First-principles data

crystal; space group; system; functional; distance between the film's outermost nuclei other than H [Å]; shortest distance between two atoms other than H [Å]
(010) ordered Si0.5Sn0.5 surface; #44; 6.3 Å film, hydrogen-capped; DFT-LDA; 4.212; 2.409
(001) SnGeSi surface; #12; 16.0 Å film, hydrogen-capped; DFT (PBEsol); 14.40; 2.349
(110) Si-I surface; -; 15.5 Å film, hydrogen-capped; DFT (PBE); 13.50; 2.356
(0001) 4H-Ge surface; -; 6.6 Å film, hydrogen-capped; DFT (PBEsol); 3.993; 2.435
(10-10) wurtzite SiC surface; -; 13.3 Å film, hydrogen-capped; DFT (PBEsol); 11.50; 1.872
(100) SnSi2Ge3 surface; #31; 4.0 Å film, hydrogen-capped; r2SCAN meta-GGA; 2.254; 2.378
Ge2Si; Cmcm; (001) surface, 16.4 Å film, hydrogen-capped; DFT (PBE); 13.92; 2.381
α-Sn; Fd-3m; (001) surface, 6.5 Å film, hydrogen-capped; DFT (PBEsol); 4.786; 2.803
(10-10) ordered Ge0.75Si0.25 surface; #186; 13.7 Å film, hydrogen-capped; DFT (PBEsol); 12.58; 2.398
C; Fd-3m; (110) surface, 13.8 Å film, hydrogen-capped; r2SCAN meta-GGA; 12.54; 1.521
(11-20) ordered Sn0.5Ge0.25Si0.25 surface; #160; 4.3 Å film, hydrogen-capped; DFT (PBE); 2.150; 2.597
(11-20) ordered Sn0.25Si0.25Ge0.5 surface; #160; 6.2 Å film, hydrogen-capped; DFT (PBEsol); 4.278; 2.396
(001) GeSi2 surface; #12; 10.1 Å film, hydrogen-capped; DFT (PBE); 9.794; 2.359
(010) SnGe2 surface; #44; 19.3 Å film, hydrogen-capped; DFT (PBE); 17.02; 2.483
(11-20) ordered Si0.5Ge0.5 surface; #156; 7.9 Å film, hydrogen-capped; DFT (PBE); 6.045; 2.366
(11-20) ordered Ge0.25Si0.75 surface; #156; 3.9 Å film, hydrogen-capped; DFT (PBEsol); 1.927; 2.338